First-principles data

Compound	Symmetry	Theory	Atomic volume [A^3/atom]
As<sub>3</sub>GeLiSi	Cc	PBEsol	22.1